First-principles data

## Sn2S3Te (P3m1, trigonal), neutral vacant S site (site 3 of 3), supercell size: 24 atoms
PBE+D3(BJ) results
density of states within about 0.4 eV of the Fermi level: 0.269 states/eV per atom

## NbC (I4/mmm, tetragonal), Ta replacing Nb, (001)-oriented, in-plane biaxial strain of +0.75%, 1 of 16 sites doped
DFT (LDA) results
density of states within about 0.4 eV of the Fermi level: 0.375 states/eV per atom

## Ge9Sn (R3m), neutral Ge vacancy (site 5 of 9), 30-atom cell
GFN1-xTB (tight binding) results
density of states within about 0.4 eV of the Fermi level: 0.301 states/eV per atom

## TaMoS4 (C2/m, monoclinic)
PBE+D3(BJ) results
remark: doubtful
density of states within about 0.4 eV of the Fermi level: 0.425 states/eV per atom

## pyrite-type PdSe2, Sb replacing Se, Sb doping level: 6.25%
rev-vdW-DF2 results
density of states within about 0.4 eV of the Fermi level: 0.560 states/eV per atom

## MoReSn2S8 (P3m1, trigonal), neutral vacant Sn site (site 1 of 2), supercell size: 36 atoms
DFT (LDA) results
density of states within about 0.4 eV of the Fermi level: 0.449 states/eV per atom

## Ba (Im-3m)
r²SCAN+D3(BJ) results
density of states within about 0.4 eV of the Fermi level: 1.290 states/eV per atom

## antifluorite Ir2P, Te replacing P, 1 out of 8
DFT-PBE results
density of states within about 0.4 eV of the Fermi level: 0.315 states/eV per atom

## Si3C (Imm2), neutral H interstitial, 40-atom cell
DFT (r2SCAN) results
density of states within about 0.4 eV of the Fermi level: 0.071 states/eV per atom

## WSiC2 (R3m, rhombohedral), neutral vacant Si site, supercell size: 28 atoms
SCAN results
density of states within about 0.4 eV of the Fermi level: 0.342 states/eV per atom

## TaSe2, Sb substituting for Ta in a sheet, 8.33% Sb
DFT-PBEsol results
density of states within about 0.4 eV of the Fermi level: 0.521 states/eV per atom

## Ta2NbN3 (P-6, hexagonal)
DFT-PBEsol results
remark: doubtful
density of states within about 0.4 eV of the Fermi level: 0.120 states/eV per atom